We ran r2SCAN shifted to the HSE06 gap on La2B4O9 in P-1 and found that its refractive index extrapolated to infinite wavelength is 1.80, its high-frequency dielectric constant is 3.23, its RI at 589 nm is 1.81, its long-wavelength birefringence is 0.038, its refractive-index anisotropy at 589 nm is 0.039 and its Abbe number Vd is 70.

When La4As2S9 in Pbcn is calculated with r2SCAN+rVV10 shifted to the HSE06 gap, the refractive index extrapolated to infinite wavelength is 2.55, the high-frequency dielectric constant is 6.50, the RI at 589 nm is 2.72, the long-wavelength birefringence is 0.062, the refractive-index anisotropy at 589 nm is 0.059 and the Abbe number Vd is 11.

We ran r2SCAN shifted to the HSE06 gap on RbSrScF6 in Imma and found that its refractive index extrapolated to infinite wavelength is 1.43, its high-frequency dielectric constant is 2.05, its RI at 589 nm is 1.44, its long-wavelength birefringence is 0.032, its refractive-index anisotropy at 589 nm is 0.034 and its Abbe number Vd is 89.

When NaNi(CO3)(SO4) in P21 is calculated with r2SCAN+U shifted to the HSE06 gap, the refractive index extrapolated to infinite wavelength is 1.75, the high-frequency dielectric constant is 3.07, the RI at 589 nm is 2.01, the long-wavelength birefringence is 0.456, the refractive-index anisotropy at 589 nm is 0.937 and the threshold energy for direct absorption of 1 per micrometer is 2.27 eV.

We ran r2SCAN shifted to the HSE06 gap on NaLi2YCl6 in R3 and found that its refractive index extrapolated to infinite wavelength is 1.69, its high-frequency dielectric constant is 2.85, its RI at 589 nm is 1.71, its long-wavelength birefringence is 0.005, its refractive-index anisotropy at 589 nm is 0.005 and its Abbe number Vd is 44.

We ran r2SCAN shifted to the HSE06 gap on Ag6Mo2O7ClF3 in P3m1 and found that its refractive index extrapolated to infinite wavelength is 2.13, its high-frequency dielectric constant is 4.55, its RI at 589 nm is 2.22, its long-wavelength birefringence is 0.057, its refractive-index anisotropy at 589 nm is 0.072 and its Abbe number Vd is 16.

When stannite CuZn2InSe4 is calculated with r2SCAN shifted to the HSE06 gap, the refractive index extrapolated to infinite wavelength is 2.67, the high-frequency dielectric constant is 7.12, the RI at 589 nm is 2.90, the long-wavelength birefringence is 0.042, the refractive-index anisotropy at 589 nm is 0.040 and the threshold energy for direct absorption of 1 per micrometer is 1.47 eV.

When CsBeBr3 in C2/m is calculated with r2SCAN+rVV10 shifted to the HSE06 gap, the refractive index extrapolated to infinite wavelength is 1.75, the high-frequency dielectric constant is 3.06, the RI at 589 nm is 1.78, the long-wavelength birefringence is 0.026, the refractive-index anisotropy at 589 nm is 0.028 and the Abbe number Vd is 41.

When TlSr2AtO6 in R3 is calculated with r2SCAN shifted to the HSE06 gap, the refractive index extrapolated to infinite wavelength is 2.40, the high-frequency dielectric constant is 5.77, the RI at 589 nm is 2.74, the long-wavelength birefringence is 0.046, the refractive-index anisotropy at 589 nm is 0.056 and the threshold energy for direct absorption of 1 per micrometer is 2.51 eV.

We ran r2SCAN shifted to the HSE06 gap on ZnAl2(SeO3)4 in Pc and found that its refractive index extrapolated to infinite wavelength is 1.83, its high-frequency dielectric constant is 3.35, its RI at 589 nm is 1.86, its long-wavelength birefringence is 0.041, its refractive-index anisotropy at 589 nm is 0.044 and its Abbe number Vd is 41.

We ran r2SCAN+rVV10 shifted to the HSE06 gap on Ba2SiSe5 in Cm and found that its refractive index extrapolated to infinite wavelength is 2.40, its high-frequency dielectric constant is 5.75, its RI at 589 nm is 2.60, its long-wavelength birefringence is 0.147, its refractive-index anisotropy at 589 nm is 0.179 and its threshold energy for direct absorption of 1 per micrometer is 2.14 eV.

We ran r2SCAN shifted to the HSE06 gap + SOC on Rb2PbBr3Cl in Immm and found that its refractive index extrapolated to infinite wavelength is 1.89, its high-frequency dielectric constant is 3.58, its RI at 589 nm is 2.16, its long-wavelength birefringence is 0.122, its refractive-index anisotropy at 589 nm is 0.469 and its threshold energy for direct absorption of 1 per micrometer is 2.04 eV.

When NaBaCeCl6 in P-31c is calculated with r2SCAN+U shifted to the HSE06 gap, the refractive index extrapolated to infinite wavelength is 1.58, the high-frequency dielectric constant is 2.48, the RI at 589 nm is 1.59, the long-wavelength birefringence is 0.009, the refractive-index anisotropy at 589 nm is 0.009 and the Abbe number Vd is 60.

We ran r2SCAN+rVV10 shifted to the HSE06 gap on Rb2HfBr2Cl4 in I4/mmm and found that its refractive index extrapolated to infinite wavelength is 1.80, its high-frequency dielectric constant is 3.23, its RI at 589 nm is 1.84, its long-wavelength birefringence is 0.037, its refractive-index anisotropy at 589 nm is 0.044 and its Abbe number Vd is 29.

We ran r2SCAN shifted to the HSE06 gap on Tm4O4(BO3)Cl in P21/c and found that its refractive index extrapolated to infinite wavelength is 1.86, its high-frequency dielectric constant is 3.47, its RI at 589 nm is 1.89, its long-wavelength birefringence is 0.047, its refractive-index anisotropy at 589 nm is 0.050 and its Abbe number Vd is 55.

We ran r2SCAN shifted to the HSE06 gap on Sr2MgMoN4 in Pmmn and found that its refractive index extrapolated to infinite wavelength is 2.34, its high-frequency dielectric constant is 5.47, its RI at 589 nm is 2.47, its long-wavelength birefringence is 0.068, its refractive-index anisotropy at 589 nm is 0.089 and its threshold energy for direct absorption of 1 per micrometer is 2.69 eV.